r²SCAN+D3(BJ) run on NbTeSe in P-3m1 finished: bulk elastic modulus = 39 GPa
PET-OMat-S (machine-learned potential) run on Ga2Co2Y in I4/mmm finished: bulk elastic modulus = 112 GPa
PET-OMAD-S (machine-learned potential) run on SnMg4Sr4Sb3 in Pm finished: bulk elastic modulus = 35 GPa
DFT-PBEsol run on FeMn3Co4 in Im-3m finished: bulk elastic modulus = 223 GPa
MACE-MPA-0 (machine-learned potential) run on Pd3Ni3V2 in Fmmm finished: bulk elastic modulus = 193 GPa
PET-OMAD-S (machine-learned potential) run on Ag4PdCa5 in P4/mmm finished: bulk elastic modulus = 44 GPa
rigid-ion Morse (force field) run on CaBaO2 in P4/mmm finished: bulk elastic modulus = 71 GPa
SevenNet-l3i5 (machine-learned potential) run on Ti2HfO6 in C2/m finished: bulk elastic modulus = 141 GPa
DFT-PBEsol run on Ag2Ta3 in I4/mmm finished: bulk elastic modulus = 181 GPa
DFT (LDA) run on K2Mg2SbBi in P4mm finished: bulk elastic modulus = 27 GPa
PET-OMat-S (machine-learned potential) run on EuAg2Ga2 in I4/mmm finished: bulk elastic modulus = 57 GPa
HSE06+D3 run on MgIn2S4 in R-3m finished: bulk elastic modulus = 30 GPa